compound, system, theory, remark, result
bare W(110), "reaction [C2H6N]* + WF6 → F* + [C2H6N]WF5 at a full inhibitor layer of bis(dimethylamino)dimethylsilane (bound by SiMe2(NMe2)2 → SiC4H12N* + C2H6N*; 1.3 per nm²), 1.48 nm² cell", rev-vdW-DF2//r2SCAN+rVV10, not checked against measurements; other bonds change too, energy change of reaction from isolated reactants to adsorbed products -0.57 eV; reaction energy from the separated reactants to the separated products 0.39 eV
clean TiN(100) surface, "reaction [C5H4N]* + Mo(CO)6 → [C5H4N]Mo(CO)5* + CO at a full inhibitor layer of pyridine (bound by pyridine → C5H4N* + ½ H2; 4.5 per nm²), 1.78 nm² cell", rev-vdW-DF2//r2SCAN+rVV10, "not checked against measurements; from a constrained structure, not a true saddle", saddle-point energy relative to the isolated reactants 5.25 eV
bare (111) face of copper, "reaction HfCl4 → HfCl3* + Cl* at a full inhibitor layer of benzoic acid (bound by PhCOOH → C7H5O2* + ½ H2; 5.4 per nm²), less one molecule per cell,, 1.48 nm² cell", rev-vdW-DF2//r2SCAN+rVV10, "not checked against measurements; the inhibitors move aside, over an unknown barrier; the top may be a constrained point on the way into the layer", "saddle-point energy relative to the isolated reactants 1.15 eV; ΔE‡ shift of the TS level by the inhibitor (inhibited − uninhibited, best site on each) 1.79 eV"
bare Ru(0001), "reaction Hf(NMe2)4 → C8H23HfN4* + H* (by C-H scission; Hf(NMe2)4 = tetrakis(dimethylamido)hafnium) at a full inhibitor layer of p-toluidine (bound by toluidine → C7H8N* + ½ H2; 1.9 per nm²), 1.57 nm² cell, gas at 10 Pa", transition-state theory on r2SCAN+rVV10, not checked against measurements; an unconfirmed saddle; with estimated vibrations, "log10 of the forward prefactor in s⁻¹ at 250 °C, with the adsorbed state as the initial state 8.6; base-10 logarithm of the unimolecular rate constant from the adsorbed state in s⁻¹ at 250 °C -3.2"
amorphous HfO2 with 6.7 OH per nm², "reaction [C4H9S]* + ZnEt2 → Et* + [C4H9S]ZnEt (ZnEt2 = diethylzinc) at a full inhibitor layer of butanethiol (bound by BuSH + OH* → C4H9S* + H2O; 3.3 per nm²), 1.19 nm² cell", optB88-vdW//r2SCAN+rVV10, not checked against measurements; one patch of a glass that a learned potential made, reaction energy from the separated reactants to the separated products 1.03 eV
amorphous SiO2 surface with an OH density of 4.1 nm⁻², "reaction O-H* + Co(iPr-amd)2 → O-Co(iPr-amd)* + HiPr-amd (Co(iPr-amd)2 = bis(N,N'-diisopropylacetamidinato)cobalt) at a full inhibitor layer of (dimethylamino)trimethylsilane (bound by SiMe3(NMe2) + H* → SiC3H9* + C2H7N; 2.8 per nm²), less one molecule per cell,, 1.45 nm² cell, gas at 10 Pa", transition-state theory on ωB97M-V//r2SCAN+rVV10, not checked against measurements; one patch of a glass that a learned potential made; the slab has a lower form; with estimated vibrations, "Arrhenius activation energy of the surface reaction starting from the adsorbed state at 250 °C 0.25 eV; base-10 logarithm of the unimolecular rate constant from the adsorbed state in s⁻¹ at 250 °C 8.5; log10 k_r (reverse reaction, k_r in s⁻¹) at 250 °C 4.1; Arrhenius-form activation energy for release of the gaseous product from the surface at 250 °C 1.43 eV; 250 °C desorption rate constant of the gaseous product, as log10(k/s⁻¹) 5.4; base-10 logarithm of the reactive sticking coefficient, 250 °C -3.6"